Calculated properties

When an interstitial H atom in zircon (O4SiZr) is calculated with DD-RSH-CAM, the nearest-neighbour H–O distance, charge state +1 is 0.97 Å and the nearest-neighbour H–Si distance, charge state -1 is 1.62 Å. We ran DD-RSH-CAM on H at the O position in trigonal LiNbO3 and found that its nearest-neighbour H–O distance, charge state +3 is 0.96 Å, its distance of the H atom from the lattice site, charge +3 is 2.91 Å, its nearest-neighbour H–Nb distance, charge state +1 is 2.02 Å, its distance of the H atom from the lattice site, charge +1 is 0.08 Å, its nearest-neighbour H–Nb distance, charge state 0 is 1.98 Å and its distance of the H atom from the lattice site, charge 0 is 0.05 Å. When an interstitial H atom in cubic O3Y2 is calculated with DD-RSH-CAM, the nearest-neighbour H–O distance, charge state +1 is 0.97 Å and the nearest-neighbour H–Y distance, charge state -1 is 2.30 Å. When an interstitial H atom in Dy2O3 in Ia-3 is calculated with hybrid DFT (HSE06) (remark: this charge state isn't settled), the nearest-neighbour H–O distance, charge state +1 is 0.99 Å and the nearest-neighbour H–Dy distance, charge state -1 is 2.29 Å. When interstitial H in Aurivillius-phase SrBi2Ta2O9 in Cmc21 is calculated with hybrid DFT (HSE06), the nearest-neighbour H–O distance, charge state +1 is 0.96 Å. When interstitial H in β-Ga2O3 in C2/m is calculated with hybrid DFT (HSE06), the nearest-neighbour H–O distance, charge state +1 is 1.10 Å. When an interstitial H atom in rhombohedral BaO3Ti in R3m is calculated with DFT (r2SCAN), the nearest-neighbour H–O distance, charge state +1 is 0.97 Å. When interstitial H in MgO in Fm-3m is calculated with DD-RSH-CAM, the nearest-neighbour H–O distance, charge state +1 is 0.95 Å and the nearest-neighbour H–Mg distance, charge state -1 is 1.77 Å. We ran hybrid DFT (HSE06) on interstitial H in alpha-quartz SiO2 in P3221 and found that its nearest-neighbour H–O distance, charge state +1 is 1.04 Å and its nearest-neighbour H–Si distance, charge state -1 is 1.52 Å.